amorphous InGaZnO4 quenched at 3 K/ps, O atom (neighbours Ga at 1.80 Å (which has 4 O), Zn at 1.94 Å (4 O), Zn at 1.95 Å (4 O)), quenched, defect-free, sample ID 1, 1 eV broadening applied, energy calibrant: measured ZnO peak by r2SCAN with a full core hole (remark: such values missed their lab check; a learned potential made the glass) → onset of the O K-edge absorption (where the cross-section reaches 0.25 Mb) 532.25 eV, centroid of the O K-edge absorption (over 528 to 548 eV) 538.68 eV, peak energy of the O K-edge absorption (1st of 3 peaks) 534.2 eV, peak energy of the O K-edge absorption (2nd of 3 peaks) 536.5 eV, peak energy of the O K-edge absorption (3rd of 3 peaks) 545.0 eV
amorphous mixed oxide of indium, gallium and zinc in the atomic proportions 10:1:1, O atom (of a hydroxyl; neighbours In at 2.24 Å (which has 6 O), In at 2.28 Å (6 O), In at 2.36 Å (6 O); H at 0.974 Å; 0.97 Å from the defect) at interstitial H (charge +1; as a hydroxyl; nearest metals In at 2.5 Å, In at 2.6 Å, In at 2.7 Å, In at 2.9 Å and In at 3.1 Å), 1 eV line broadening, absolute energy scale set by the measured peak of ZnO by r2SCAN with a full core hole (remark: such values missed their lab check; a learned potential made the glass; includes a lasting rearrangement of the glass) → onset of the O K-edge absorption (where the cross-section reaches 0.25 Mb) 533.49 eV, centroid of the O K-edge absorption (over 528 to 548 eV) 538.97 eV, peak energy of the O K-edge absorption (the only peak) 535.7 eV